First-principles data

formula & space group & measured & functional & result \\
\hline
monoclinic AgTa4Se6S2 & C2/m & - & r²SCAN+rVV10 & absorption of a small sphere in water (400 to 700 nm) 6.3 μm²/μm³; absorption of a small sphere in water (700 to 1350 nm) 6.2 μm²/μm³ \\
rhombohedral Ge2TeI2 & R-3m & - & r²SCAN+rVV10 shifted to the HSE06 gap & calculated onset above band gap 0.01 eV; onset of direct absorption at 10 per μm 1.85 eV; direct absorption at 589 nm 13 per μm; efficiency of an ideal solar cell 0.5 μm thick by direct absorption 29.6 % \\
orthorhombic Rb2CrCl4F2 & Fmmm & - & r²SCAN+U+rVV10 & mean spins with what they induce (Cr) 2 μB \\
K2Li2NpO4 & C2/m & - & r²SCAN+U & magnetisation 0.27 T \\
orthorhombic AgScSnSe4 & Imma & - & r²SCAN+rVV10 & interband ε2 (3 eV) 6.5; interband ε2 (5 eV) 9.9 \\
KAgCeCl6 & P-31c & - & HSE06 & calculated least direct gap 2.08 eV; calculated band gap with spin-orbit coupling 1.92 eV; calculated least direct gap with spin-orbit coupling 1.93 eV \\
trigonal Ta2MoSe2S4 & P3m1 & - & r²SCAN+rVV10 & magnetisation 0.083 T; spin polarisation at Fermi level -47 % \\
orthorhombic Ag9Au4Zn11 & Cmmm & - & r2SCAN & resistivity times mean free path along worst axis 16.8 ×10⁻¹⁶ Ω m² \\
Sc2Ge & Pnma & - & r2SCAN & interband ε2 (3 eV) 13; interband ε2 (5 eV) 9.4 \\
MgHf6Rh5 & Immm & - & r2SCAN & colour CIELAB (L*) 74; colour CIELAB (a*) 0.00; colour CIELAB (b*) 9; colour CIELAB (C*) 9 \\
orthorhombic LaPd2Au2Zn & Cmmm & - & r2SCAN & field gradient Vzz (La) 12.9 ×10²¹ V/m²; field gradient's asymmetry (La) 0.23; quadrupole coupling size (La) 64.4 MHz; highest NQR line (La) 13.7 MHz; field gradient Vzz (Pd) 9.67 ×10²¹ V/m²; field gradient's asymmetry (Pd) 0.55 \\
orthorhombic Hf4CuN2 & Cmcm & - & r2SCAN & nearest neighbours (Hf–N) 2.24 Å; nearest neighbours (Hf–Cu) 2.62 Å \\
hexagonal MgNi6Sn & P-6m2 & - & r2SCAN & plasma frequency 2.53 eV; rms Fermi velocity 2.06 ×10⁵ m/s; resistivity times mean free path 17.7 ×10⁻¹⁶ Ω m²; lowest plasma frequency 1.93 eV; highest plasma frequency 3.44 eV; resistivity times mean free path along best axis 10.2 ×10⁻¹⁶ Ω m² \\
monoclinic Pu2SiO5 & C2/c & - & r²SCAN+U & mean Bader charge (Pu) 2.17 e; mean Bader charge (Si) 3.31 e; mean Bader charge (O) -1.53 e \\
monoclinic K2Cr2GeS6 & C2/m & - & r2SCAN & volume 22 Å³/atom \\
triclinic C30H26N4S4 & P-1 & - & HSE06 & calculated band gap 3.9 eV \\
orthorhombic La2Rh4Zn3 & Cmce & - & r2SCAN & plasma frequency 2.33 eV; rms Fermi velocity 3.01 ×10⁵ m/s; resistivity times mean free path 29.6 ×10⁻¹⁶ Ω m²; lowest plasma frequency 2.11 eV; highest plasma frequency 2.47 eV; resistivity times mean free path along best axis 27.0 ×10⁻¹⁶ Ω m² \\
C15b-type YbCu4In & - & bulk modulus = 100 GPa (300 K) & r2SCAN & bulk modulus 108 GPa \\
tetragonal ZrPt2Ag & I4/mmm & - & r2SCAN & interband ε2 (0.5 eV) 1.1; interband ε2 (0.75 eV) 2.7; interband ε2 (1 eV) 6.5; interband ε2 (1.25 eV) 22; interband ε2 (1.5 eV) 29; interband ε2 (2 eV) 25 \\
tetragonal BaMg9Au2 & I41/amd & - & r2SCAN & interband ε2 (3 eV) 7.3; interband ε2 (5 eV) 2.2 \\
triclinic C7H7BrN2O & P-1 & - & HSE06 & calculated least direct gap 3.47 eV; calculated band gap with spin-orbit coupling 3.39 eV \\
tetragonal La2Cu4InSn3 & P-4m2 & - & r2SCAN & volume 21 Å³/atom \\
monoclinic Ca6Se5S & C2/m & - & r²SCAN+rVV10 & hole mass (at 10° from [10−1]) 0.78 m_e; hole mass (across that direction) 0.77 m_e \\
AgCuS2 & Pmmm & - & r2SCAN & resistivity times mean free path along worst axis 28.1 ×10⁻¹⁶ Ω m² \\
triclinic C21H16N2 & P-1 & - & r²SCAN+rVV10 & distance to the next valence band 0.18 eV \\
rhombohedral Ba(NH3)2Br2 & R-3m & - & r²SCAN+rVV10 & field gradient Vzz (Ba) -8.40 ×10²¹ V/m²; field gradient's asymmetry (Ba) 0.00; quadrupole coupling size (Ba) 47.9 MHz; highest NQR line (Ba) 24.0 MHz; field gradient Vzz (N) -7.03 ×10²¹ V/m²; field gradient's asymmetry (N) 0.00 \\
tetragonal RhAuAl2 & P4/mmm & - & r2SCAN & plasma frequency 6.91 eV; rms Fermi velocity 8.82 ×10⁵ m/s; resistivity times mean free path 9.98 ×10⁻¹⁶ Ω m²; lowest plasma frequency 6.53 eV; highest plasma frequency 7.61 eV; resistivity times mean free path along best axis 7.75 ×10⁻¹⁶ Ω m² \\
triclinic RbTlCo2Br8 & P-1 & - & r²SCAN+U+rVV10 & sizes of spin moments (with spin-orbit coupling, Co) 2.77 μB; sizes of spin moments (with spin-orbit coupling, Br) 0.15 μB \\
orthorhombic VFeSi2 & Immm & - & r2SCAN & energy of formation -0.4 eV/atom \\
MgCoTeO6 & P-31c & - & r²SCAN+U & electron mass (in the ab plane) 4.9 m_e; electron mass (along c) 23 m_e \\
La2CoNi3As4 & P-4m2 & - & r2SCAN & nearest neighbours (Ni–As) 2.38 Å; nearest neighbours (Co–As) 2.46 Å; nearest neighbours (La–Co) 3.17 Å \\
monoclinic C4H2KN3O & P21/c & - & r²SCAN+rVV10 & mean Bader charge (K) 0.88 e; mean Bader charge (C) 0.89 e; mean Bader charge (O) -1.29 e; mean Bader charge (N) -1.36 e; mean Bader charge (H) 0.48 e \\